{"compound": "Cu-In compound Cu3In2", "space_group": "Cmce", "method": "BEEF-vdW", "DOS near E_F (about ±0.2 eV) [states/eV per atom]": 0.321}
{"compound": "AuGe4BiSb4", "space_group": "P2", "system": "at 3 GPa", "method": "optB88-vdW", "DOS near E_F (about ±0.2 eV) [states/eV per atom]": 0.453}
{"compound": "CaZn2Si2 (calcium zinc silicide)", "space_group": "I4/mmm", "method": "DFT (PBEsol)", "DOS near E_F (about ±0.2 eV) [states/eV per atom]": 0.205}
{"compound": "Cu2V2Se3S3", "space_group": "Pm", "system": "+1.5% uniaxial strain along [001]", "method": "optB88-vdW", "DOS near E_F (about ±0.2 eV) [states/eV per atom]": 0.592}
{"compound": "Sc-Pt-Ag compound ScPt6Ag", "space_group": "P4/mmm", "system": "-0.8% (001) biaxial strain", "method": "hybrid DFT (HSE06)", "DOS near E_F (about ±0.2 eV) [states/eV per atom]": 0.732, "elastic strain energy [meV/atom]": 1.664, "⟨σ_∥⟩ (tension positive) [GPa]": -2.423}
{"compound": "W2CoAl3", "space_group": "R-3m", "method": "DFT-LDA", "DOS near E_F (about ±0.2 eV) [states/eV per atom]": 0.308}
{"compound": "Au-Mg compound Au3Mg", "space_group": "I4/mmm", "system": "[001] axis strained uniaxially by +2%", "method": "AM05", "DOS near E_F (about ±0.2 eV) [states/eV per atom]": 0.304, "average Fermi velocity [10⁵ m/s]": 11.14}
{"compound": "Ta-Pd compound TaPd7", "space_group": "I4/mmm", "method": "DFT-LDA", "DOS near E_F (about ±0.2 eV) [states/eV per atom]": 0.452}
{"compound": "HfTiV2N4 (hafnium titanium vanadium nitride)", "space_group": "Pmm2", "system": "[001] axis strained uniaxially by -1.6%", "method": "DFT (PBEsol)", "DOS near E_F (about ±0.2 eV) [states/eV per atom]": 0.605, "elastic strain energy [meV/atom]": 3.293, "uniaxial stress (tension positive) [GPa]": -6.826}
{"compound": "Nb-W-Ru-Rh compound NbWRu2Rh2", "space_group": "Imm2", "system": "using the NbWRu2Co2 cell parameters", "method": "TM", "DOS near E_F (about ±0.2 eV) [states/eV per atom]": 1.143}
{"compound": "Ni3CdAl2", "space_group": "P4/mmm", "method": "vdW-DF-C09", "DOS near E_F (about ±0.2 eV) [states/eV per atom]": 0.476}
{"compound": "Y-Pt-Sn compound YPt2Sn2", "space_group": "I4/mmm", "method": "WC", "DOS near E_F (about ±0.2 eV) [states/eV per atom]": 0.514}